DFT results

- niobium gallium carbide MAX phase: rev-vdW-DF2 calculated bandgap energy 0.00 eV
- AgO$_6$V$_2$ (100) in No. 2, film thickness 3.5 Å: HSE06 (remark: doubtful) maximum local spin moment 0.531 Bohr magnetons
- As$_2$IrSc$_6$ (10$\bar{1}$0) in No. 189, film thickness 12.6 Å: LDA workfunction 2.56 eV
- InSiTe3 in C2/m: HSE06+D3 mean interlayer d-spacing 7.421 Å
- chalcopyrite magnesium silicon arsenide, Sc substitutional on Mg (ScMg), 1/16 substitution: MACE-MPA-0 (machine-learned potential) substitutional energy -0.44 eV
- P$_4$Ru$_6$Zr in No. 187: r²SCAN+SOC density of states within about 0.4 eV of the Fermi energy 0.358 states/eV per atom
- Tl2Te3 in C2/c, (010) surface, 6.5 Å film: r2SCAN mean nearest-neighbour distance 3.021 Å, film thickness (nucleus to nucleus) 4.302 Å, separation of the closest pair of atoms 2.803 Å
- HfVGe in Fmmm: r2SCAN density of states within about 0.4 eV of the Fermi energy 0.511 states/eV per atom